DFT results

[PET-OMat-S+D3(BJ) (machine-learned potential)] As3In5PSb [C2], point defect S_As (site 2 of 3), 1 in 9: substitution energy E_sub = -0.6 eV
[MACE-MPA-0 (machine-learned potential)] yttrium zirconium indium carbide (Y2ZrInC) [P4/mmm], point defect Ag_In, 1 in 6: substitution energy E_sub = 1.2 eV